Relaxed structures from a DFT study of S on P's site at the In core of the 30° Shockley partial in InP (F-43m)

They can include metastable forms and reference structures, such as a clean host or a free molecule. Learned potentials proposed many of the starting structures, and made any amorphous part.

The defect in the dipole's cell (In288P287S, charge +1), relaxed in r2SCAN:
576
Lattice="22.3452 -20.4671 0.9988 21.172 20.4671 -0.9253 0 0 16.707" pbc="T T T"
P 13.005 9.793 -0.406
In 27.546 7.219 -0.253
P 27.513 9.775 -0.255
In 15.432 10.636 -0.28
In 29.907 10.642 -0.339
P 15.463 13.204 -0.257
P 17.894 6.39 -0.229
P 25.142 6.373 -0.195
In 20.314 7.226 -0.192
P 20.285 9.782 -0.207
In 22.699 10.627 -0.202
P 22.7 13.184 -0.163
In 17.892 14.041 -0.176
In 25.107 14.034 -0.197
In 25.215 3.819 -0.133
P 17.963 16.602 -0.082
P 25.131 16.59 -0.113
In 20.391 17.469 -0.059
In 15.859 0.443 0.034
In 22.938 0.414 0.024
P 13.522 -0.479 0.14
In 27.992 -2.98 0.238
In 13.549 -3.035 0.294
P 30.525 -7.231 0.393
P 32.969 -3.748 0.375
In 11.177 -6.568 0.486
In 32.943 -6.331 0.489
P 11.227 -4.052 0.496
P 8.737 -7.284 0.622
In 6.349 -3.007 0.74
In 35.399 -2.934 0.853
P 6.394 -0.443 0.874
In 4.062 0.47 0.995
P 42.953 -0.439 1.095
In 40.563 0.43 1.168
P 4.408 3.004 1.247
P 35.594 -0.396 1.261
In 6.861 3.834 1.307
P 6.921 6.39 1.422
In 35.917 3.903 1.534
P 9.976 -0.638 1.633
P 35.97 6.448 1.561
In 9.359 7.205 1.618
P 11.892 2.923 1.718
P 33.517 3.135 1.698
In 31.144 7.287 1.707
P 31.131 9.832 1.732
In 11.793 10.669 1.665
In 14.302 3.827 1.844
P 14.243 6.385 1.763
P 28.761 6.386 1.829
In 16.668 7.231 1.849
P 16.652 9.792 1.818
In 26.312 10.626 1.84
In 28.821 3.828 1.894
P 21.524 6.377 1.903
In 23.935 7.222 1.894
P 23.904 9.779 1.883
In 19.074 10.632 1.878
P 19.091 13.192 1.916
P 26.306 13.182 1.876
In 21.508 14.044 1.934
P 31.259 -0.455 1.985
P 19.182 2.977 1.953
P 26.425 2.969 1.959
In 21.595 3.822 1.969
P 21.566 16.602 2.026
In 23.978 17.468 2
P 24.175 -0.442 2.109
In 12.245 0.411 2.143
In 19.346 0.427 2.134
In 26.574 0.415 2.072
P 16.946 -0.426 2.185
P 19.529 -17.48 2.299
In 21.94 -16.616 2.251
P 22.006 -14.059 2.336
In 24.423 -13.209 2.342
In 21.995 -6.391 2.34
P 21.927 -3.836 2.263
In 17.102 -2.979 2.299
In 24.34 -2.992 2.271
In 33.491 0.674 2.341
In 17.202 -13.185 2.401
P 24.444 -10.651 2.373
P 17.202 -10.634 2.428
In 19.611 -9.79 2.377
In 26.865 -9.808 2.418
P 19.583 -7.235 2.359
P 26.854 -7.249 2.386
In 14.752 -6.403 2.449
P 14.708 -3.847 2.409
P 29.229 -3.841 2.358
In 31.644 -2.953 2.4
In 29.274 -6.398 2.462
In 9.964 -3.103 2.479
P 31.726 -10.686 2.562
In 12.374 -9.818 2.569
P 12.357 -7.269 2.61
P 34.161 -7.221 2.601
In 7.534 -6.437 2.719
In 36.593 -6.401 2.824
P 7.56 -3.885 2.778
In 7.825 0.43 2.804
P 36.657 -3.838 2.911
In 39.104 -3.007 3.013
P 2.97 -0.439 3.1
P 39.36 -0.457 3.232
In 0.583 0.437 3.159
In 36.973 0.383 3.342
P 8.135 2.93 3.379
P 37.098 2.962 3.572
In 10.593 3.725 3.746
P 10.584 6.31 3.728
In 34.772 7.275 3.669
In 32.373 3.992 3.816
P 32.344 6.518 3.8
In 13 7.212 3.834
P 13.005 9.787 3.772
In 29.926 10.656 3.834
P 17.886 6.378 3.949
In 27.555 7.237 3.919
P 27.524 9.792 3.92
In 15.43 10.635 3.899
P 15.455 13.2 3.922
P 15.525 2.972 3.969
P 30.033 2.968 3.968
In 17.952 3.819 4.026
In 25.215 3.822 4.04
P 25.151 6.379 3.979
In 20.307 7.222 3.986
P 20.286 9.781 3.967
In 22.701 10.632 3.974
P 22.715 13.193 4.011
In 17.881 14.04 4.006
In 25.125 14.05 3.978
In 30.115 0.39 4.112
P 22.814 2.97 4.064
P 17.944 16.599 4.105
P 25.191 16.613 4.06
In 20.366 17.464 4.123
P 27.729 -0.453 4.2
P 20.582 -0.436 4.208
In 15.66 0.427 4.236
In 22.976 0.419 4.19
P 23.13 -17.474 4.337
In 25.552 -16.611 4.342
In 20.719 -2.988 4.347
In 18.318 -16.622 4.397
P 25.628 -14.055 4.435
In 20.799 -13.206 4.431
P 23.206 -7.243 4.436
P 18.318 -3.839 4.381
P 25.561 -3.847 4.379
In 27.978 -2.995 4.42
P 13.221 -0.435 4.369
P 18.39 -14.062 4.474
In 28.054 -13.209 4.502
P 20.812 -10.647 4.463
P 28.09 -10.647 4.518
In 16.002 -9.795 4.528
In 23.227 -9.799 4.457
P 15.975 -7.245 4.52
In 18.378 -6.392 4.45
In 25.625 -6.403 4.463
P 32.987 -3.733 4.542
In 13.476 -2.986 4.476
P 13.602 -10.652 4.624
In 30.517 -9.799 4.63
P 30.531 -7.225 4.568
In 11.114 -6.36 4.673
In 32.948 -6.318 4.659
P 11.058 -3.768 4.689
P 8.733 -7.258 4.798
In 6.435 -2.999 4.907
In 35.451 -2.976 5.012
P 6.735 -0.439 4.997
In 4.291 0.428 5.136
In 33.588 0.655 5.138
P 42.88 -0.443 5.289
In 40.494 0.432 5.365
P 4.444 2.982 5.413
P 35.835 -0.474 5.472
In 6.884 3.817 5.464
P 6.932 6.379 5.585
In 35.949 3.9 5.679
P 35.979 6.445 5.743
In 9.364 7.205 5.786
In 11.793 10.671 5.838
P 11.84 2.888 5.926
P 33.565 3.103 5.869
P 14.229 6.361 5.945
In 31.138 7.297 5.908
P 31.128 9.839 5.916
In 14.273 3.796 6.033
In 28.81 3.833 6.033
P 28.757 6.391 6.003
In 16.657 7.217 6.025
P 16.648 9.78 5.994
In 26.31 10.62 6.017
P 19.189 2.977 6.127
P 26.417 2.969 6.133
In 21.601 3.821 6.144
P 21.526 6.376 6.078
In 23.938 7.22 6.067
P 23.902 9.776 6.059
In 19.071 10.625 6.053
P 19.095 13.185 6.087
P 26.299 13.174 6.058
In 21.511 14.042 6.104
P 31.469 -0.382 6.186
P 21.575 16.602 6.189
In 23.986 17.478 6.157
P 16.968 -0.435 6.281
P 24.15 -0.446 6.304
In 19.363 0.426 6.269
In 26.538 0.416 6.276
In 21.924 -16.613 6.429
P 21.924 -3.839 6.45
P 19.512 -17.479 6.474
P 22 -14.057 6.513
In 24.415 -13.198 6.52
P 24.445 -10.641 6.549
P 19.581 -7.235 6.544
In 21.993 -6.393 6.522
P 14.709 -3.856 6.535
P 29.256 -3.818 6.53
In 17.101 -2.987 6.455
In 24.335 -2.995 6.453
In 17.208 -13.185 6.575
P 17.204 -10.633 6.613
In 19.612 -9.79 6.557
In 26.868 -9.798 6.597
P 26.864 -7.237 6.562
In 14.758 -6.41 6.606
In 29.287 -6.381 6.635
In 31.673 -2.907 6.562
In 12.103 0.403 6.564
P 31.727 -10.687 6.735
In 12.374 -9.824 6.705
P 12.36 -7.276 6.7
P 34.159 -7.22 6.775
In 7.527 -6.453 6.907
In 9.927 -3.102 6.918
In 36.593 -6.41 7.01
P 7.528 -3.905 6.998
P 36.651 -3.85 7.113
In 39.09 -2.997 7.199
P 3.002 -0.427 7.19
In 7.681 0.447 7.231
In 0.608 0.438 7.277
P 39.316 -0.445 7.459
In 36.933 0.458 7.578
P 8.09 2.966 7.581
P 9.931 -0.629 7.742
P 37.101 3.007 7.761
In 34.762 7.282 7.842
In 10.561 3.745 7.942
P 10.575 6.324 7.907
P 13.005 9.792 7.947
In 32.361 3.901 7.958
P 32.355 6.452 7.968
In 12.996 7.217 8.01
In 29.908 10.641 8.016
P 15.554 2.977 8.142
P 29.997 3.002 8.134
P 17.893 6.39 8.125
In 27.547 7.218 8.1
P 20.284 9.782 8.145
P 27.513 9.774 8.098
In 15.434 10.628 8.076
P 15.468 13.193 8.098
In 30.177 0.458 8.214
P 22.811 2.967 8.245
In 17.967 3.837 8.197
In 25.216 3.818 8.22
P 25.142 6.373 8.159
In 20.313 7.226 8.161
In 22.698 10.627 8.15
P 22.7 13.184 8.189
In 17.895 14.036 8.178
In 25.106 14.035 8.155
P 25.131 16.59 8.239
P 27.789 -0.436 8.349
P 17.971 16.597 8.267
In 20.396 17.468 8.295
P 20.535 -0.432 8.394
In 15.858 0.443 8.387
In 22.94 0.414 8.379
P 23.137 -17.475 8.502
In 25.561 -16.613 8.5
In 20.701 -2.984 8.524
P 13.521 -0.479 8.493
In 18.333 -16.614 8.58
P 25.631 -14.057 8.6
In 20.802 -13.202 8.61
P 20.819 -10.645 8.641
In 23.232 -9.797 8.636
P 23.215 -7.24 8.613
In 18.363 -6.388 8.629
In 25.632 -6.395 8.638
P 18.294 -3.832 8.56
P 25.575 -3.839 8.553
In 13.548 -3.035 8.648
In 27.992 -2.981 8.587
P 18.394 -14.057 8.653
In 28.06 -13.222 8.668
P 28.09 -10.656 8.691
In 15.985 -9.793 8.705
P 15.955 -7.237 8.701
P 30.526 -7.23 8.744
P 32.969 -3.745 8.717
P 13.575 -10.63 8.802
In 30.516 -9.805 8.804
In 11.176 -6.568 8.839
In 32.944 -6.329 8.834
P 11.226 -4.052 8.849
P 8.737 -7.285 8.976
In 6.348 -3.006 9.093
In 35.409 -2.954 9.178
P 6.393 -0.443 9.227
In 4.061 0.47 9.348
P 42.962 -0.441 9.457
In 40.572 0.426 9.516
P 35.628 -0.415 9.616
P 4.408 3.005 9.6
In 6.861 3.835 9.66
P 6.922 6.391 9.775
In 35.926 3.889 9.867
P 35.972 6.435 9.915
P 9.975 -0.638 9.986
In 9.36 7.206 9.971
In 11.794 10.671 10.017
P 11.892 2.923 10.072
P 33.523 3.125 10.055
P 14.244 6.385 10.117
In 31.145 7.282 10.062
P 31.131 9.828 10.088
In 14.302 3.827 10.197
In 28.824 3.827 10.247
P 28.762 6.385 10.184
In 16.669 7.229 10.204
In 23.935 7.223 10.247
P 16.653 9.789 10.176
P 23.903 9.779 10.236
In 19.076 10.629 10.232
In 26.311 10.626 10.193
P 26.305 13.182 10.229
P 31.273 -0.442 10.344
P 19.182 2.977 10.306
P 26.428 2.969 10.314
In 21.595 3.822 10.322
P 21.523 6.377 10.256
P 19.094 13.189 10.27
In 21.51 14.042 10.288
In 26.577 0.416 10.428
P 21.57 16.601 10.381
In 23.982 17.468 10.354
P 16.945 -0.426 10.538
P 24.178 -0.441 10.465
In 12.244 0.411 10.497
In 19.345 0.427 10.487
In 21.939 -16.617 10.604
P 21.928 -3.837 10.617
In 24.34 -2.992 10.624
In 33.528 0.652 10.635
P 19.529 -17.484 10.651
P 22.006 -14.06 10.689
In 17.202 -13.189 10.75
In 24.423 -13.209 10.695
P 24.445 -10.65 10.726
In 19.61 -9.792 10.729
P 19.583 -7.237 10.712
P 26.856 -7.246 10.739
In 21.995 -6.391 10.693
P 29.232 -3.837 10.711
In 17.101 -2.98 10.653
In 31.644 -2.945 10.733
P 17.202 -10.638 10.781
In 26.866 -9.806 10.771
In 14.752 -6.404 10.802
In 29.277 -6.396 10.812
P 14.708 -3.847 10.762
In 9.963 -3.103 10.832
P 31.727 -10.683 10.915
In 12.374 -9.819 10.921
P 12.356 -7.269 10.964
P 34.162 -7.215 10.952
In 7.533 -6.436 11.071
P 7.559 -3.885 11.131
In 36.6 -6.413 11.175
P 36.673 -3.837 11.248
In 7.826 0.431 11.157
In 39.127 -3.023 11.365
P 2.976 -0.439 11.456
In 0.591 0.439 11.515
P 39.379 -0.471 11.603
In 37.022 0.407 11.613
P 8.135 2.931 11.732
P 37.093 2.958 11.935
In 34.772 7.272 12.017
In 10.593 3.726 12.099
P 10.584 6.311 12.082
P 13.005 9.789 12.125
In 32.378 3.983 12.175
P 32.347 6.507 12.156
In 13.001 7.213 12.187
In 29.924 10.657 12.186
P 15.525 2.972 12.323
P 30.036 2.967 12.325
P 17.887 6.376 12.304
P 25.15 6.379 12.333
In 20.307 7.221 12.34
In 27.553 7.238 12.272
P 20.287 9.78 12.322
P 27.523 9.793 12.273
In 15.43 10.635 12.254
In 22.701 10.631 12.328
P 15.456 13.204 12.279
In 25.126 14.05 12.332
P 22.813 2.97 12.417
In 17.952 3.818 12.38
In 25.214 3.823 12.392
P 22.716 13.192 12.366
In 17.887 14.033 12.362
P 25.192 16.613 12.414
In 22.974 0.419 12.543
In 30.12 0.39 12.476
P 17.952 16.594 12.464
In 20.375 17.462 12.478
P 27.737 -0.452 12.557
P 20.581 -0.437 12.561
In 15.659 0.426 12.589
P 23.133 -17.472 12.69
In 18.325 -16.626 12.749
In 25.555 -16.609 12.695
P 18.317 -3.84 12.734
P 25.564 -3.846 12.732
In 20.719 -2.988 12.7
P 13.22 -0.435 12.722
P 18.386 -14.066 12.826
P 25.63 -14.053 12.788
In 20.798 -13.208 12.783
P 20.811 -10.649 12.816
In 23.227 -9.8 12.811
P 23.207 -7.243 12.789
In 18.377 -6.393 12.803
In 25.626 -6.402 12.816
In 13.475 -2.986 12.829
In 27.981 -2.995 12.775
In 28.055 -13.207 12.855
P 28.092 -10.644 12.871
In 16.001 -9.797 12.88
P 15.975 -7.247 12.873
P 30.531 -7.219 12.922
P 32.974 -3.72 12.898
P 13.602 -10.655 12.976
In 30.519 -9.796 12.983
In 11.114 -6.359 13.025
In 32.951 -6.323 13.013
P 11.058 -3.768 13.043
P 8.732 -7.257 13.151
In 6.436 -2.999 13.261
In 35.445 -3.08 13.35
P 6.739 -0.439 13.351
In 33.568 0.664 13.434
In 4.296 0.429 13.491
P 42.884 -0.444 13.645
In 40.509 0.448 13.725
S 35.896 -0.489 13.821
P 4.446 2.984 13.766
In 6.886 3.818 13.817
P 6.934 6.381 13.938
In 35.942 3.913 14.033
P 35.978 6.452 14.095
In 9.365 7.207 14.139
P 33.573 3.088 14.237
In 11.795 10.672 14.192
P 11.841 2.888 14.279
P 14.229 6.362 14.298
In 31.135 7.299 14.258
P 16.649 9.781 14.349
P 31.127 9.84 14.267
In 14.273 3.796 14.386
In 28.807 3.835 14.388
P 21.526 6.376 14.432
P 28.755 6.392 14.355
In 16.657 7.217 14.379
In 23.937 7.22 14.421
P 23.902 9.776 14.413
In 19.073 10.623 14.408
In 26.31 10.62 14.37
P 19.097 13.184 14.444
P 26.299 13.174 14.412
P 19.189 2.976 14.48
P 26.415 2.97 14.485
In 21.601 3.821 14.498
In 21.513 14.041 14.459
P 21.577 16.601 14.547
In 23.988 17.477 14.511
P 16.967 -0.436 14.635
P 31.491 -0.387 14.553
In 19.362 0.426 14.622
In 26.535 0.417 14.629
P 24.148 -0.446 14.656
P 19.517 -17.47 14.831
In 21.933 -16.608 14.783
P 21.924 -3.839 14.803
In 17.101 -2.988 14.809
In 24.336 -2.995 14.806
P 22.001 -14.053 14.867
In 17.211 -13.183 14.928
In 24.417 -13.196 14.873
P 24.446 -10.64 14.902
In 19.612 -9.79 14.911
P 19.581 -7.236 14.897
P 26.865 -7.236 14.916
In 21.993 -6.393 14.875
P 14.709 -3.856 14.889
P 29.257 -3.817 14.886
In 31.673 -2.914 14.941
In 12.103 0.403 14.918
P 17.203 -10.633 14.965
In 26.869 -9.797 14.951
In 14.757 -6.411 14.959
In 29.288 -6.381 14.993
P 31.729 -10.684 15.089
In 12.374 -9.823 15.057
P 12.359 -7.276 15.053
P 34.158 -7.215 15.131
In 7.527 -6.452 15.26
In 9.927 -3.102 15.272
In 36.59 -6.401 15.363
P 7.528 -3.905 15.352
P 36.643 -3.821 15.476
P 3.006 -0.427 15.544
In 39.096 -2.999 15.551
In 0.614 0.439 15.632
In 7.682 0.448 15.585
P 39.301 -0.442 15.796
P 8.091 2.967 15.934
In 36.96 0.504 16.034
P 9.932 -0.629 16.097
P 37.099 3.041 16.117
In 34.758 7.287 16.198
In 10.562 3.746 16.296
In 32.355 3.907 16.321
P 10.575 6.325 16.26
P 32.352 6.457 16.316
In 12.996 7.218 16.364
P 15.554 2.977 16.496
P 29.994 3.002 16.486
In 30.175 0.458 16.575
P 22.81 2.967 16.598
In 17.967 3.837 16.551
P 20.534 -0.432 16.747
P 27.786 -0.435 16.697
P 23.14 -17.473 16.856
In 18.344 -16.602 16.939
In 25.564 -16.612 16.854
P 18.294 -3.832 16.913
P 25.576 -3.838 16.907
In 20.701 -2.984 16.877
P 25.632 -14.056 16.953
P 18.395 -14.048 17.009
In 20.805 -13.199 16.965
In 28.061 -13.222 17.022
P 28.09 -10.657 17.045
P 20.819 -10.643 16.994
In 23.233 -9.795 16.99
P 23.215 -7.239 16.966
In 18.363 -6.388 16.982
In 25.633 -6.395 16.992
In 15.985 -9.792 17.059
P 15.955 -7.236 17.054
P 13.574 -10.626 17.154
In 30.516 -9.805 17.159
